Task: estimate the r²SCAN + transition-state theory with r²SCAN vibrations result for NbSi2 (P6222) (0.2 at.% excess Nb) (remark: this method missed its lab check on diffusion in compounds; a lower path may exist).
Answer: Ea(Si, ⊥ c, 300 °C) for net transport, non-tracer 1.79 eV, log10 of the mass-transport (not tracer) diffusion coefficient of Si in cm²/s at 100 °C in the basal plane -27.0, log10 of the mass-transport (not tracer) diffusion coefficient of Si in cm²/s at 300 °C in the basal plane -18.5, log10 of the mass-transport (not tracer) diffusion coefficient of Si in cm²/s at 400 °C in the basal plane -16.2, pre-exponential factor of the net-transport (non-tracer) diffusion coefficient of Si in the basal plane 0.002 cm²/s and basal-plane activation volume ΔV* of the net-transport diffusion coefficient of Si (not the tracer coefficient) 0.76 atomic volumes

Q: What does RPBE + transition-state theory with r²SCAN vibrations give for Zr2Si (I4/mcm) (stoichiometric crystal) (remark: the same calculation in r2SCAN missed its lab check on diffusion in compounds; a lower path may exist)?
A: The Ea(Si, ⊥ c, 300 °C) for net transport, non-tracer is 5.07 eV, the log10 of the mass-transport (not tracer) diffusion coefficient of Si in cm²/s at 100 °C in the basal plane is -68.0, the log10 of the mass-transport (not tracer) diffusion coefficient of Si in cm²/s at 300 °C in the basal plane is -44.1 and the log10 of the mass-transport (not tracer) diffusion coefficient of Si in cm²/s at 400 °C in the basal plane is -37.5.